Calculated properties

With r²SCAN, we obtain for KFeO3 (Pm-3m, cubic) an E_f of -1.31 eV per atom.

With HSE, we obtain for MoWRhCo (Pmmm) (1 + 1 superlattice) an E_f of 0.13 eV per atom.

With PET-MAD-S 1.6 (machine-learned potential), we obtain for Sc2TaNbN4 (R3m, rhombohedral) ((2,2) superlattice) an E_f of -1.81 eV per atom.

Calculations on CoNiAu2Cu2In2 (Pmmm, orthorhombic) ((2,2) superlattice) with HSE (remark: not the ground state; doubtful: it includes the strain energy of another functional's geometry) yield an E_f of -0.12 eV per atom.

With GGA-PBEsol, we obtain for YTi2Co (P2_1/m, monoclinic) an E_f of -0.14 eV per atom.

With PET-OMat-S (machine-learned potential), we obtain for VCrSnC (P-3m1, trigonal) an E_f of -0.18 eV per atom.

With LDA, we obtain for ZrTiSi (P4/nmm, tetragonal) ((1,1) superlattice) an E_f of -0.51 eV per atom.

Calculations on TaNb2WGa2 (P4mm) (1 + 1 superlattice) with PET-OMat-S (machine-learned potential) yield an E_f of -0.10 eV per atom.

With r2SCAN+rVV10, we obtain for Nb6CoRh (P-4m2, tetragonal) ((2,2) superlattice) an E_f of -0.16 eV per atom.

With HSE, we obtain for Ca2Rh2SiGeN2 (P2_1/m, monoclinic) ((2,2) superlattice) an E_f of -0.97 eV per atom.

With GGA-PBEsol, we obtain for HfSc2Cu (P4/mmm) an E_f of -0.11 eV per atom.

Calculations on CsKCAs2 (C2/m) (2 + 2 superlattice) with r²SCAN yield an E_f of -0.13 eV per atom.

Calculations on BaGaSnH (P3m1, trigonal) with r²SCAN yield an E_f of -0.62 eV per atom.

With HSE, we obtain for La2NiCuAs2 (P-6m2, hexagonal) an E_f of -1.17 eV per atom.

With SevenNet-l3i5 (machine-learned potential), we obtain for Sc2InS (P6_3/mmc, hexagonal) an E_f of -1.19 eV per atom.

With vdW-DF2, we obtain for Ni2GaSnAl (P2/c, monoclinic) ((2,2) superlattice) (remark: doubtful: it includes the strain energy of another functional's geometry) an E_f of -0.06 eV per atom.

With r²SCAN, we obtain for Y2AuPb (P2_1/m, monoclinic) an E_f of -0.84 eV per atom.

Calculations on U2SOTe2 (P2_1/m, monoclinic) ((2,2) superlattice) with GGA-PBEsol yield an E_f of -1.44 eV per atom.

With BEEF-vdW, we obtain for Sc2Ru3Co (R-3m, rhombohedral) (remark: doubtful: it includes the strain energy of another functional's geometry) an E_f of -0.34 eV per atom.

Calculations on KNaCu2Te2 (P-3m1, trigonal) with optB88-vdW yield an E_f of -0.55 eV per atom.

With PET-MAD-S 1.6 (machine-learned potential), we obtain for Cu2AlGaTe4 (Pc, monoclinic) ((2,2) superlattice) an E_f of -0.40 eV per atom.

With r²SCAN, we obtain for Nb2Te2Se (C2/m, monoclinic) an E_f of -0.69 eV per atom.

Calculations on CaGeN (P4/nmm, tetragonal) with LDA yield an E_f of -0.90 eV per atom.

Calculations on Co4Pt2Cu3Ni3 (Pmc21) (2 + 2 superlattice) with GGA-PBEsol yield an E_f of 0.04 eV per atom.

With RPA@r2SCAN, we obtain for TiVB2 (Amm2, orthorhombic) ((1,1) superlattice) an E_f of -0.84 eV per atom.

Calculations on CsAuSeS (Pmc2_1, orthorhombic) ((2,2) superlattice) with MS1 (remark: doubtful: it includes the strain energy of another functional's geometry) yield an E_f of -0.68 eV per atom.

With MACE-MPA-0 (machine-learned potential), we obtain for Li2TaNbO4 (P-6m2, hexagonal) ((1,1) superlattice) an E_f of -2.43 eV per atom.

Calculations on delafossite AgGaO2 (R-3m, rhombohedral) with mBEEF (remark: doubtful: it includes the strain energy of another functional's geometry) yield an E_f of -1.42 eV per atom.

With r²SCAN, we obtain for NbNi2 (Fd-3m, cubic) an E_f of -0.16 eV per atom.

With HSE, we obtain for Na2SrCaSb2 (P-4m2, tetragonal) ((2,2) superlattice) an E_f of -0.88 eV per atom.

Calculations on Ti2Co4CuRh (P4/mmm, tetragonal) ((2,2) superlattice) with GGA-PBEsol yield an E_f of -0.32 eV per atom.

Calculations on NbPt3 (I4/mmm, tetragonal) with BEEF-vdW (remark: doubtful: it includes the strain energy of another functional's geometry) yield an E_f of -0.62 eV per atom.